Simulation summary

BaRh5Sb3 in Cmcm, No. 63 by r²SCAN => ρ_calc 9.16 g/cm³, cohesive energy Ec 4.70 eV per atom, electronic density of states at the Fermi level N(EF) 0.49 per eV per atom
CsAlTeS in C2 by HSEsol => calculated band gap 3.5 eV
CoZn2Al2 in I4/mmm, No. 139 by r²SCAN (remark: the magnetic order is undecided) => highest magnetic moment on any atom 0.49 Bohr magnetons, μ0M 0.07 T, absolute spin polarisation at the Fermi level 21 %, energy by which FM order is favored over the best competing order 0.9 meV per magnetic atom
Na3TlFe2O6 in C2/m, No. 12 by r2SCAN+U => E_form -1.6 eV per atom
MoSi2-type Hf2Cu in I4/mmm by r²SCAN => net magnetic moment μ 0.0 μ_B/atom
Ba2Mg14Pd3 in R-3m, No. 166 by r²SCAN => average volume per atom 23 Å^3/atom
CsAc2CuSe4 in Cmcm, No. 63 by HSE => calculated band gap 2.0 eV
TiTaV2C4 in I4/mmm, No. 139 by r²SCAN => E_form -0.7 eV per atom
Na3CrCl6 in P-31c by r2SCAN+U (remark: the magnetic order is undecided) => net magnetic moment μ 0.3 μ_B/atom
K2TaWO6 in I4/mmm, No. 139 by r²SCAN => average volume per atom 12 Å^3/atom
LiBeAs in F-43m, No. 216 by HSE => E_form -0.5 eV per atom
CaPt2As in P63/mmc, No. 194 by r2SCAN+rVV10 => ρ_calc 11.00 g/cm³, cohesive energy Ec 5.07 eV per atom, electronic density of states at the Fermi level N(EF) 0.52 per eV per atom